Relaxed structures from a DFT study of the etch step (*C)SiF3 + HF(g) + H2O(g) → *CH + H2O(g) + SiF4(g) (HF breaking the last Si-C back bond, with H2O as the proton's relay; once the site has reacted with 2 HF) on 4H-SiC(0001), with one H on each top Si atom

They can include metastable forms, forms that only their symmetry keeps from distorting, and reference structures, such as a clean host or a free molecule. Many lattices were held, and may come from another functional. Learned potentials proposed many of the starting structures, and made any amorphous part.

A slab (48 C, 4 F, 28 H, 1 O and 48 Si atoms), relaxed in r2SCAN+rVV10 with the first 36 atoms held:
129
Lattice="10.6518 0 0 -5.3259 9.2248 0 0 0 27.5" pbc="T T F"
H 0 0 6
H 5.326 0 6
H 2.663 1.537 6
H 7.989 1.537 6
H 0 3.075 6
H 5.326 3.075 6
H -2.663 4.612 6
H 2.663 4.612 6
H 0 6.15 6
H 5.326 6.15 6
H -2.663 7.687 6
H 2.663 7.687 6
C 0 0 7.098
C 5.326 0 7.098
C 2.663 1.537 7.098
C 7.989 1.537 7.098
C 0 3.075 7.098
C 5.326 3.075 7.098
C -2.663 4.612 7.098
C 2.663 4.612 7.098
C 0 6.15 7.098
C 5.326 6.15 7.098
C -2.663 7.687 7.098
C 2.663 7.687 7.098
Si 3.551 0 7.729
Si 8.877 0 7.729
Si 0.888 1.537 7.729
Si 6.214 1.537 7.729
Si -1.775 3.075 7.729
Si 3.551 3.075 7.729
Si 0.888 4.612 7.729
Si 6.213 4.612 7.729
Si -1.775 6.15 7.729
Si 3.551 6.15 7.729
Si -4.438 7.687 7.729
Si 0.888 7.687 7.729
C 8.876 0.005 9.604
C 0.884 1.542 9.603
C 6.209 1.536 9.611
C -1.781 3.084 9.626
C 3.551 3.073 9.603
C 0.89 4.616 9.611
C 6.219 4.614 9.629
C -1.779 6.146 9.63
C 3.566 6.15 9.622
C -4.437 7.687 9.626
C 0.889 7.686 9.604
C -1.783 9.212 9.622
Si -0.003 0.008 10.229
Si 2.659 1.537 10.224
Si 7.985 1.539 10.235
Si 0 3.08 10.235
Si 5.323 3.074 10.238
Si 2.67 4.611 10.233
Si 0.002 6.154 10.241
Si 2.666 7.691 10.225
Si -0.003 9.218 10.234
Si -2.666 4.619 10.289
Si 5.345 6.149 10.274
Si -2.67 7.67 10.275
C -0.007 0.016 12.101
C 2.655 1.538 12.09
C 7.981 1.536 12.11
C 0.004 3.082 12.109
C 5.316 3.072 12.11
C 2.672 4.612 12.104
C 0.008 6.16 12.114
C 2.667 7.696 12.092
C -0.005 9.215 12.107
C -2.659 4.608 12.222
C 5.352 6.149 12.19
C -2.674 7.663 12.191
Si 1.766 0.013 12.729
Si 7.095 0 12.734
Si 4.424 1.526 12.721
Si -0.898 1.557 12.739
Si 1.778 3.079 12.733
Si 1.793 6.157 12.721
Si 4.434 7.706 12.728
Si 7.075 3.046 12.774
Si -0.848 4.622 12.776
Si 4.435 4.604 12.769
Si -0.883 7.687 12.782
Si -3.535 6.125 12.933
C 7.08 0.002 14.618
C 1.743 0.058 14.591
C 4.391 1.508 14.581
C -0.91 1.577 14.636
C 6.99 2.951 14.647
C 1.782 3.093 14.614
C -0.723 4.65 14.649
C 1.825 6.178 14.584
C 4.41 7.751 14.596
C 4.429 4.607 14.657
C -0.89 7.695 14.675
H 7.459 3.866 14.984
H -1.75 4.701 14.985
C 7.044 6.238 15.083
Si -0.012 0.042 15.16
Si 5.312 0.022 15.243
Si 2.647 1.563 15.217
Si 2.65 4.629 15.234
Si 2.651 7.716 15.203
Si 7.972 1.511 15.275
Si 5.237 3.015 15.282
Si 0.032 3.08 15.276
Si 0.093 6.2 15.293
Si 5.185 6.206 15.296
Si -2.658 7.843 15.338
H 0.016 0.082 16.687
H 5.335 0.072 16.731
H 2.64 1.558 16.707
H 5.045 2.764 16.724
H 2.61 4.638 16.725
H 0.439 6.243 16.729
H 4.716 6.344 16.701
H 2.674 7.721 16.706
H 8.005 1.418 16.759
H 0.091 3.012 16.759
Si 7.524 5.414 16.832
H -2.637 8.278 16.757
F -1.698 6.205 17.009
F 8.297 4.021 17.127
F 6.096 4.626 17.057
H 5.238 8.547 17.846
F -3.632 6.387 18.16
H 4.344 7.324 18.211
H 5.935 7.18 18.416
O 5.115 7.829 18.55

A slab (48 C, 4 F, 28 H, 1 O and 48 Si atoms), relaxed in r2SCAN+rVV10 with the first 36 atoms held:
129
Lattice="10.6518 0 0 -5.3259 9.2248 0 0 0 27.5" pbc="T T F"
H 0 0 6
H 5.326 0 6
H 2.663 1.537 6
H 7.989 1.537 6
H 0 3.075 6
H 5.326 3.075 6
H -2.663 4.612 6
H 2.663 4.612 6
H 0 6.15 6
H 5.326 6.15 6
H -2.663 7.687 6
H 2.663 7.687 6
C 0 0 7.098
C 5.326 0 7.098
C 2.663 1.537 7.098
C 7.989 1.537 7.098
C 0 3.075 7.098
C 5.326 3.075 7.098
C -2.663 4.612 7.098
C 2.663 4.612 7.098
C 0 6.15 7.098
C 5.326 6.15 7.098
C -2.663 7.687 7.098
C 2.663 7.687 7.098
Si 3.551 0 7.729
Si 8.877 0 7.729
Si 0.888 1.537 7.729
Si 6.214 1.537 7.729
Si -1.775 3.075 7.729
Si 3.551 3.075 7.729
Si 0.888 4.612 7.729
Si 6.213 4.612 7.729
Si -1.775 6.15 7.729
Si 3.551 6.15 7.729
Si -4.438 7.687 7.729
Si 0.888 7.687 7.729
C 3.55 0 9.614
C 8.878 0.001 9.615
C 0.887 1.536 9.615
C 6.214 1.538 9.612
C -1.776 3.077 9.617
C 3.549 3.075 9.614
C 0.888 4.612 9.612
C 6.215 4.612 9.618
C -1.776 6.148 9.618
C 3.551 6.15 9.614
C -4.438 7.686 9.617
C 0.889 7.689 9.614
Si 5.326 0.001 10.239
Si 2.662 1.537 10.241
Si 7.988 1.538 10.241
Si 0 3.076 10.24
Si 5.325 3.074 10.24
Si 2.662 4.613 10.239
Si 5.327 6.148 10.249
Si 0.001 6.15 10.239
Si -2.663 7.685 10.248
Si 2.665 7.688 10.241
Si -5.325 9.223 10.244
Si -2.664 4.613 10.261
C 0 -0.001 12.133
C 5.327 0.003 12.122
C 2.659 1.538 12.125
C 7.985 1.538 12.122
C 0.002 3.077 12.121
C 5.322 3.07 12.118
C 2.66 4.613 12.121
C 5.326 6.145 12.128
C 0.006 6.151 12.117
C -2.659 7.685 12.127
C 2.665 7.691 12.126
C -2.663 4.613 12.152
Si -0.893 1.545 12.746
Si 4.437 4.608 12.743
Si -0.884 7.686 12.742
Si 7.1 0.004 12.756
Si 4.434 1.537 12.752
Si 1.774 3.077 12.754
Si 7.096 3.076 12.766
Si -0.885 4.617 12.763
Si -3.551 6.152 12.825
Si 1.779 6.154 12.751
Si 4.439 7.682 12.759
Si -3.547 9.222 12.758
C 4.414 1.529 14.646
C -0.896 1.55 14.64
C 7.037 2.992 14.647
C -0.783 4.625 14.644
C 4.43 4.606 14.636
C -3.604 6.243 14.645
C 1.794 6.167 14.646
C -0.879 7.691 14.635
C 1.778 0.027 14.672
C 7.088 0.004 14.653
C 1.779 3.087 14.65
C 4.414 7.698 14.674
H 7.441 3.93 15.035
H -1.8 4.742 15.024
Si -0.009 0.016 15.196
Si 5.352 6.139 15.173
Si -2.668 7.66 15.176
Si 5.315 0.005 15.256
Si 7.983 1.53 15.272
Si 2.658 1.557 15.265
Si 0.011 3.074 15.267
Si 5.291 3.059 15.263
Si 2.663 4.624 15.256
Si 0.03 6.172 15.252
Si 2.649 7.702 15.265
H -0.063 0.111 16.724
H 2.665 4.627 16.75
H 5.199 6.045 16.717
H 0.028 6.203 16.75
H -2.513 7.75 16.714
H -0.018 9.223 16.75
H 8.022 1.505 16.766
H 2.66 1.561 16.762
H 0.018 3.024 16.759
H 5.267 3.076 16.756
H 2.646 7.703 16.762
H 5.763 6.841 17.533
F -2.307 4.649 17.589
H -3.483 7.651 17.57
H -4.865 8.425 17.706
O 6.253 7.602 18.056
F -0.165 4.506 19.025
Si -1.634 5.017 18.953
F -1.676 6.572 19.122
F -2.461 4.365 20.107

A slab (48 C, 4 F, 28 H, 1 O and 48 Si atoms), relaxed in r2SCAN+rVV10 with the first 36 atoms held:
129
Lattice="10.6518 0 0 -5.3259 9.2248 0 0 0 27.5" pbc="T T F"
H 0 0 6
H 5.326 0 6
H 2.663 1.537 6
H 7.989 1.537 6
H 0 3.075 6
H 5.326 3.075 6
H -2.663 4.612 6
H 2.663 4.612 6
H 0 6.15 6
H 5.326 6.15 6
H -2.663 7.687 6
H 2.663 7.687 6
C 0 0 7.098
C 5.326 0 7.098
C 2.663 1.537 7.098
C 7.989 1.537 7.098
C 0 3.075 7.098
C 5.326 3.075 7.098
C -2.663 4.612 7.098
C 2.663 4.612 7.098
C 0 6.15 7.098
C 5.326 6.15 7.098
C -2.663 7.687 7.098
C 2.663 7.687 7.098
Si 3.551 0 7.729
Si 8.877 0 7.729
Si 0.888 1.537 7.729
Si 6.214 1.537 7.729
Si -1.775 3.075 7.729
Si 3.551 3.075 7.729
Si 0.888 4.612 7.729
Si 6.213 4.612 7.729
Si -1.775 6.15 7.729
Si 3.551 6.15 7.729
Si -4.438 7.687 7.729
Si 0.888 7.687 7.729
C 3.55 -0.001 9.614
C 8.877 0 9.614
C 0.887 1.537 9.614
C 6.214 1.537 9.613
C -1.776 3.076 9.618
C 3.55 3.075 9.613
C 0.888 4.612 9.613
C 6.215 4.612 9.618
C -1.776 6.148 9.618
C 3.552 6.15 9.615
C -4.438 7.687 9.616
C 0.888 7.688 9.613
Si 0.001 -0.001 10.243
Si 5.325 0.001 10.239
Si 2.662 1.538 10.24
Si 7.99 1.538 10.242
Si 0 3.074 10.242
Si 5.325 3.075 10.24
Si 2.662 4.613 10.24
Si 5.329 6.149 10.249
Si 0.001 6.15 10.24
Si -2.663 7.684 10.249
Si 2.663 7.688 10.239
Si -2.663 4.613 10.261
C 0 0.001 12.128
C 5.325 0.003 12.122
C 2.66 1.54 12.122
C 7.988 1.536 12.124
C 0.002 3.075 12.124
C 5.323 3.072 12.118
C 2.661 4.614 12.123
C 5.328 6.146 12.129
C 0.004 6.151 12.118
C -2.661 7.684 12.128
C 2.663 7.69 12.121
C -2.663 4.612 12.153
Si 4.438 4.61 12.745
Si -0.886 7.687 12.745
Si 1.777 0 12.755
Si 7.099 0.001 12.752
Si -0.888 1.54 12.757
Si 4.433 1.538 12.752
Si 1.774 3.077 12.755
Si 7.097 3.073 12.761
Si -0.884 4.615 12.762
Si -3.55 6.15 12.829
Si 1.777 6.154 12.752
Si 4.437 7.686 12.755
C 7.086 0 14.647
C 4.416 1.533 14.649
C 7.041 2.989 14.643
C -0.783 4.623 14.643
C 4.432 4.611 14.641
C 1.791 6.166 14.649
C -0.884 7.692 14.64
C 1.778 0.033 14.653
C -0.888 1.539 14.658
C 1.78 3.088 14.651
C -3.6 6.237 14.66
C 4.409 7.702 14.653
H 7.451 3.931 15.014
H -1.802 4.743 15.016
Si 5.342 6.16 15.165
Si -2.679 7.68 15.166
Si 5.315 0.006 15.255
Si 7.987 1.521 15.252
Si 2.656 1.553 15.265
Si 0.013 3.072 15.27
Si 5.294 3.063 15.255
Si 2.662 4.624 15.256
Si 0.026 6.172 15.254
Si 2.653 7.701 15.263
Si -5.323 9.22 15.253
H 5.316 0.003 16.75
H 7.99 1.486 16.748
H 5.183 6.135 16.714
H -2.576 7.81 16.714
H -5.311 9.202 16.75
H 2.659 1.559 16.759
H 0.021 3.054 16.764
H 5.296 3.094 16.754
H 2.669 4.626 16.751
H -0.001 6.19 16.754
H 2.644 7.704 16.758
H 6.227 6.056 17.431
H -3.018 6.864 17.426
H 7.591 5.293 17.922
O -3.54 6.146 17.983
F 8.273 3.676 18.224
F 9.541 1.528 18.893
F 6.989 1.699 19.227
Si 8.346 2.459 19.236
F 8.575 3.081 20.651

A slab (48 C, 4 F, 28 H, 1 O and 48 Si atoms), relaxed in r2SCAN+rVV10 with the first 36 atoms held:
129
Lattice="10.6518 0 0 -5.3259 9.2248 0 0 0 27.5" pbc="T T F"
H 0 0 6
H 5.326 0 6
H 2.663 1.537 6
H 7.989 1.537 6
H 0 3.075 6
H 5.326 3.075 6
H -2.663 4.612 6
H 2.663 4.612 6
H 0 6.15 6
H 5.326 6.15 6
H -2.663 7.687 6
H 2.663 7.687 6
C 0 0 7.098
C 5.326 0 7.098
C 2.663 1.537 7.098
C 7.989 1.537 7.098
C 0 3.075 7.098
C 5.326 3.075 7.098
C -2.663 4.612 7.098
C 2.663 4.612 7.098
C 0 6.15 7.098
C 5.326 6.15 7.098
C -2.663 7.687 7.098
C 2.663 7.687 7.098
Si 3.551 0 7.729
Si 8.877 0 7.729
Si 0.888 1.537 7.729
Si 6.214 1.537 7.729
Si -1.775 3.075 7.729
Si 3.551 3.075 7.729
Si 0.888 4.612 7.729
Si 6.213 4.612 7.729
Si -1.775 6.15 7.729
Si 3.551 6.15 7.729
Si -4.438 7.687 7.729
Si 0.888 7.687 7.729
C 3.551 0 9.613
C 8.877 0.001 9.613
C 0.887 1.538 9.613
C 6.213 1.537 9.615
C -1.776 3.077 9.62
C 3.551 3.075 9.613
C 0.889 4.612 9.615
C 6.216 4.612 9.62
C -1.776 6.148 9.62
C 3.551 6.15 9.613
C -4.439 7.688 9.615
C 0.888 7.687 9.613
Si 0 0.001 10.241
Si 5.326 -0.001 10.241
Si 2.663 1.538 10.238
Si 7.989 1.537 10.243
Si 0.001 3.075 10.244
Si 5.325 3.075 10.244
Si 2.664 4.612 10.242
Si 0.001 6.15 10.244
Si 5.325 6.151 10.244
Si -2.663 7.688 10.243
Si 2.663 7.687 10.238
Si -2.663 4.613 10.261
C -0.001 0.003 12.123
C 2.663 1.538 12.117
C 7.988 1.536 12.123
C 0.003 3.076 12.124
C 5.325 3.073 12.123
C 2.667 4.612 12.124
C 0.003 6.15 12.123
C 5.324 6.152 12.124
C -2.664 7.69 12.123
C 2.663 7.687 12.117
C -0.001 9.222 12.122
C -2.663 4.613 12.166
Si 1.775 0.005 12.754
Si -0.888 1.541 12.757
Si 4.436 1.535 12.753
Si 1.78 3.074 12.755
Si 7.096 3.067 12.771
Si -0.877 4.613 12.772
Si 4.442 4.612 12.761
Si -3.556 6.159 12.77
Si 1.78 6.151 12.754
Si -0.889 7.684 12.757
Si 4.435 7.691 12.754
Si 1.774 9.22 12.752
C 1.769 0.023 14.647
C 4.423 1.521 14.642
C 7.032 2.956 14.649
C 1.799 3.07 14.646
C -0.748 4.613 14.649
C 1.799 6.156 14.644
C -3.621 6.271 14.646
C 4.422 7.706 14.644
C 1.768 9.203 14.644
C -0.889 1.543 14.651
C 4.445 4.613 14.656
C -0.889 7.683 14.651
H 7.52 3.801 15.118
H -1.719 4.616 15.127
H 7.518 5.423 15.111
Si -0.003 0.004 15.259
Si 2.666 1.539 15.262
Si 7.988 1.494 15.261
Si 0.039 3.057 15.275
Si 5.29 3.05 15.28
Si 2.668 4.614 15.262
Si 0.041 6.17 15.276
Si 5.289 6.176 15.277
Si -2.664 7.73 15.267
Si 2.664 7.688 15.26
Si -0.003 9.222 15.258
H 5.326 0.002 16.749
H -0.002 0.003 16.751
H 2.672 1.538 16.753
H 8.003 1.487 16.756
H 0.036 3.034 16.767
H 5.268 3.042 16.77
H 2.656 4.615 16.754
H 0.046 6.194 16.766
H 5.27 6.182 16.767
H -2.651 7.733 16.763
H 2.662 7.691 16.752
O 7.912 4.687 17.286
H -2.767 5.532 17.748
H 8.183 4.042 17.949
F 9.001 0.008 19.073
F 6.554 0.78 19.151
F 8.445 2.497 19.262
Si 8.001 1.045 19.665
F 8.023 0.953 21.223

A slab (48 C, 4 F, 28 H, 1 O and 48 Si atoms), relaxed in r2SCAN+rVV10 with the first 36 atoms held:
129
Lattice="10.6518 0 0 -5.3259 9.2248 0 0 0 27.5" pbc="T T F"
H 0 0 6
H 5.326 0 6
H 2.663 1.537 6
H 7.989 1.537 6
H 0 3.075 6
H 5.326 3.075 6
H -2.663 4.612 6
H 2.663 4.612 6
H 0 6.15 6
H 5.326 6.15 6
H -2.663 7.687 6
H 2.663 7.687 6
C 0 0 7.098
C 5.326 0 7.098
C 2.663 1.537 7.098
C 7.989 1.537 7.098
C 0 3.075 7.098
C 5.326 3.075 7.098
C -2.663 4.612 7.098
C 2.663 4.612 7.098
C 0 6.15 7.098
C 5.326 6.15 7.098
C -2.663 7.687 7.098
C 2.663 7.687 7.098
Si 3.551 0 7.729
Si 8.877 0 7.729
Si 0.888 1.537 7.729
Si 6.214 1.537 7.729
Si -1.775 3.075 7.729
Si 3.551 3.075 7.729
Si 0.888 4.612 7.729
Si 6.213 4.612 7.729
Si -1.775 6.15 7.729
Si 3.551 6.15 7.729
Si -4.438 7.687 7.729
Si 0.888 7.687 7.729
C 8.877 0.004 9.606
C 0.884 1.54 9.606
C 6.211 1.537 9.609
C -1.78 3.083 9.625
C 3.551 3.073 9.605
C 0.89 4.614 9.609
C 6.218 4.614 9.628
C -1.779 6.147 9.628
C 3.564 6.15 9.623
C -4.438 7.687 9.624
C 0.89 7.687 9.605
C -1.782 9.214 9.623
Si -0.003 0.006 10.236
Si 2.659 1.537 10.23
Si 7.987 1.539 10.238
Si 0 3.078 10.238
Si 5.323 3.073 10.237
Si 2.667 4.611 10.233
Si 0.003 6.152 10.237
Si 2.666 7.691 10.23
Si -0.001 9.221 10.234
Si -2.666 4.618 10.281
Si 5.343 6.151 10.27
Si -2.672 7.673 10.27
C -0.006 0.011 12.111
C 2.655 1.538 12.099
C 7.984 1.536 12.112
C 0.004 3.079 12.112
C 5.317 3.07 12.108
C 2.669 4.613 12.104
C 0.008 6.155 12.108
C 2.667 7.695 12.098
C -0.002 9.221 12.105
C -2.66 4.607 12.21
C 5.351 6.151 12.187
C -2.676 7.667 12.186
Si 1.763 0.016 12.745
Si 7.097 0.002 12.742
Si 4.425 1.528 12.732
Si 1.777 3.08 12.74
Si 1.79 6.158 12.727
Si 4.431 7.706 12.745
Si -0.895 1.551 12.752
Si 7.079 3.048 12.771
Si -0.853 4.618 12.77
Si 4.434 4.603 12.757
Si -0.877 7.688 12.757
Si -3.535 6.123 12.902
C 7.083 0.008 14.624
C 1.742 0.067 14.616
C 4.394 1.515 14.6
C -0.904 1.567 14.643
C 6.996 2.963 14.642
C 1.779 3.098 14.623
C -0.74 4.646 14.643
C 4.426 4.612 14.634
C 1.815 6.179 14.595
C -0.88 7.698 14.632
C 4.398 7.748 14.618
H 7.462 3.876 14.994
H -1.764 4.697 14.993
C -3.615 6.265 15.023
Si -0.018 0.032 15.243
Si 2.647 1.574 15.243
Si 2.648 4.633 15.243
Si 2.64 7.719 15.24
Si 5.319 0.022 15.255
Si 7.974 1.52 15.277
Si 5.239 3.03 15.275
Si 0.024 3.078 15.273
Si 0.08 6.203 15.266
Si 5.162 6.205 15.279
Si -2.627 7.86 15.277
H 5.327 0.035 16.737
H 10.647 0.002 16.736
H 2.639 1.572 16.728
H 5.056 2.917 16.735
H 2.627 4.641 16.73
H 4.884 6.168 16.738
H 0.277 6.301 16.726
H 2.645 7.706 16.727
H -2.453 8.086 16.736
H 8.003 1.492 16.764
H 0.039 3.04 16.762
Si -3.279 5.686 16.774
F 6.772 4.292 17.202
F -1.769 5.529 17.205
F 6.795 6.671 17.89
H 1.035 0.617 18.789
F 4.089 0.84 18.76
H -3.78 8.394 18.834
H 3.2 0.553 18.956
O 1.695 0.05 19.202

A slab (48 C, 4 F, 28 H, 1 O and 48 Si atoms), relaxed in r2SCAN+rVV10 with the first 36 atoms held:
129
Lattice="10.6518 0 0 -5.3259 9.2248 0 0 0 27.5" pbc="T T F"
H 0 0 6
H 5.326 0 6
H 2.663 1.537 6
H 7.989 1.537 6
H 0 3.075 6
H 5.326 3.075 6
H -2.663 4.612 6
H 2.663 4.612 6
H 0 6.15 6
H 5.326 6.15 6
H -2.663 7.687 6
H 2.663 7.687 6
C 0 0 7.098
C 5.326 0 7.098
C 2.663 1.537 7.098
C 7.989 1.537 7.098
C 0 3.075 7.098
C 5.326 3.075 7.098
C -2.663 4.612 7.098
C 2.663 4.612 7.098
C 0 6.15 7.098
C 5.326 6.15 7.098
C -2.663 7.687 7.098
C 2.663 7.687 7.098
Si 3.551 0 7.729
Si 8.877 0 7.729
Si 0.888 1.537 7.729
Si 6.214 1.537 7.729
Si -1.775 3.075 7.729
Si 3.551 3.075 7.729
Si 0.888 4.612 7.729
Si 6.213 4.612 7.729
Si -1.775 6.15 7.729
Si 3.551 6.15 7.729
Si -4.438 7.687 7.729
Si 0.888 7.687 7.729
C 8.877 0.004 9.606
C 0.884 1.54 9.605
C 6.211 1.537 9.609
C -1.78 3.083 9.625
C 3.551 3.073 9.605
C 0.89 4.614 9.609
C 6.218 4.615 9.628
C -1.779 6.147 9.627
C 3.563 6.15 9.623
C -4.438 7.687 9.624
C 0.89 7.687 9.604
C -1.782 9.214 9.623
Si -0.004 0.006 10.236
Si 2.658 1.538 10.229
Si 7.987 1.538 10.238
Si 0 3.078 10.238
Si 5.323 3.074 10.237
Si 2.667 4.611 10.233
Si 0.003 6.152 10.237
Si 2.666 7.691 10.23
Si 0 9.221 10.233
Si -2.666 4.618 10.281
Si 5.343 6.151 10.271
Si -2.672 7.673 10.27
C -0.007 0.011 12.111
C 2.654 1.538 12.098
C 7.984 1.536 12.113
C 0.004 3.078 12.112
C 5.317 3.071 12.108
C 2.668 4.612 12.105
C 0.009 6.155 12.106
C 2.667 7.695 12.099
C -0.002 9.221 12.104
C -2.66 4.608 12.209
C 5.35 6.151 12.187
C -2.676 7.666 12.186
Si 1.762 0.015 12.743
Si 7.097 0.002 12.743
Si 4.425 1.529 12.726
Si 1.776 3.08 12.741
Si 1.789 6.158 12.729
Si 4.43 7.707 12.747
Si -0.895 1.55 12.753
Si 7.079 3.048 12.77
Si -0.853 4.618 12.768
Si 4.434 4.604 12.758
Si -0.876 7.686 12.756
Si -3.535 6.123 12.902
C 7.081 0.009 14.627
C 1.742 0.066 14.616
C 4.394 1.517 14.593
C -0.904 1.566 14.644
C 6.996 2.964 14.643
C 1.779 3.097 14.628
C -0.74 4.646 14.637
C 4.425 4.613 14.636
C 1.815 6.178 14.595
C -0.877 7.697 14.631
C 4.396 7.75 14.619
H 7.462 3.877 14.995
H -1.763 4.697 14.988
C -3.616 6.264 15.021
Si 5.316 0.023 15.249
Si 2.649 1.572 15.228
Si 2.647 4.636 15.246
Si 2.638 7.717 15.245
Si -0.018 0.032 15.251
Si 7.975 1.52 15.278
Si 5.239 3.032 15.266
Si 0.02 3.08 15.276
Si 0.08 6.199 15.275
Si 5.162 6.209 15.28
Si -2.625 7.855 15.269
H 0.005 0.005 16.743
H 5.31 0.055 16.733
H 2.658 1.562 16.722
H 5.05 2.904 16.725
H 2.626 4.646 16.735
H 4.89 6.176 16.74
H 0.269 6.285 16.732
H 2.642 7.704 16.732
H -2.443 8.079 16.725
H 8 1.495 16.765
H 0.035 3.046 16.764
Si 7.367 5.685 16.776
F 6.726 4.308 17.207
F -1.779 5.484 17.195
F -3.832 6.689 17.889
H 2.772 0.424 18.695
F -0.145 7.764 18.77
H -3.061 8.235 19.002
H -0.959 8.207 18.999
O -2.402 8.889 19.269

A slab (48 C, 4 F, 28 H, 1 O and 48 Si atoms), relaxed in r2SCAN+rVV10 with the first 36 atoms held:
129
Lattice="10.6518 0 0 -5.3259 9.2248 0 0 0 27.5" pbc="T T F"
H 0 0 6
H 5.326 0 6
H 2.663 1.537 6
H 7.989 1.537 6
H 0 3.075 6
H 5.326 3.075 6
H -2.663 4.612 6
H 2.663 4.612 6
H 0 6.15 6
H 5.326 6.15 6
H -2.663 7.687 6
H 2.663 7.687 6
C 0 0 7.098
C 5.326 0 7.098
C 2.663 1.537 7.098
C 7.989 1.537 7.098
C 0 3.075 7.098
C 5.326 3.075 7.098
C -2.663 4.612 7.098
C 2.663 4.612 7.098
C 0 6.15 7.098
C 5.326 6.15 7.098
C -2.663 7.687 7.098
C 2.663 7.687 7.098
Si 3.551 0 7.729
Si 8.877 0 7.729
Si 0.888 1.537 7.729
Si 6.214 1.537 7.729
Si -1.775 3.075 7.729
Si 3.551 3.075 7.729
Si 0.888 4.612 7.729
Si 6.213 4.612 7.729
Si -1.775 6.15 7.729
Si 3.551 6.15 7.729
Si -4.438 7.687 7.729
Si 0.888 7.687 7.729
C 8.876 0.004 9.606
C 0.884 1.54 9.606
C 6.211 1.537 9.609
C -1.78 3.083 9.625
C 3.551 3.073 9.604
C 0.89 4.614 9.609
C 6.218 4.614 9.628
C -1.779 6.147 9.627
C 3.564 6.151 9.623
C -4.438 7.687 9.624
C 0.89 7.687 9.605
C -1.782 9.214 9.623
Si -0.004 0.006 10.236
Si 2.659 1.537 10.229
Si 7.987 1.538 10.238
Si 0 3.077 10.237
Si 5.323 3.073 10.237
Si 2.667 4.611 10.233
Si 0.003 6.151 10.237
Si 2.665 7.691 10.231
Si 0 9.221 10.234
Si -2.666 4.618 10.281
Si 5.343 6.151 10.271
Si -2.672 7.673 10.27
C -0.007 0.011 12.111
C 2.655 1.538 12.097
C 7.984 1.536 12.113
C 0.004 3.078 12.112
C 5.317 3.071 12.107
C 2.668 4.613 12.105
C 0.009 6.155 12.108
C 2.667 7.695 12.1
C -0.001 9.221 12.106
C -2.66 4.608 12.209
C 5.351 6.151 12.186
C -2.676 7.665 12.185
Si 1.763 0.015 12.741
Si 7.098 0.002 12.746
Si 4.425 1.529 12.727
Si 1.777 3.08 12.738
Si 1.79 6.158 12.729
Si 4.431 7.706 12.748
Si 9.756 1.549 12.754
Si 7.08 3.048 12.77
Si -0.854 4.618 12.768
Si 4.434 4.604 12.757
Si -0.877 7.687 12.755
Si -3.535 6.122 12.905
C 7.082 0.009 14.631
C 1.744 0.065 14.609
C 4.394 1.517 14.597
C -0.904 1.565 14.645
C 6.997 2.965 14.639
C 1.779 3.096 14.624
C -0.74 4.646 14.641
C 4.425 4.614 14.634
C 1.815 6.179 14.597
C -0.88 7.698 14.631
C 4.397 7.749 14.617
H 7.46 3.879 14.993
H -1.764 4.696 14.992
C -3.615 6.263 15.022
Si 5.317 0.022 15.245
Si 2.647 1.57 15.228
Si 2.649 4.634 15.242
Si -0.015 0.029 15.251
Si 7.974 1.524 15.288
Si 5.242 3.034 15.265
Si 0.022 3.076 15.264
Si 0.079 6.202 15.264
Si 5.163 6.209 15.283
Si 2.642 7.718 15.253
Si -2.629 7.857 15.274
H 5.308 0.044 16.732
H 2.643 1.562 16.721
H 5.055 2.915 16.725
H 2.627 4.635 16.731
H 4.886 6.171 16.742
H 0.267 6.301 16.725
H 2.646 7.704 16.737
H -2.451 8.089 16.731
H -5.301 9.222 16.734
H 7.993 1.509 16.772
H 0.044 3.048 16.757
Si 7.365 5.685 16.784
F 6.75 4.292 17.202
F -1.773 5.494 17.197
F -3.841 6.685 17.88
H 0.749 1.912 18.454
F 9.022 0.062 18.709
H 9.841 0.502 18.919
H 1.346 0.666 19.117
O 0.598 1.271 19.161
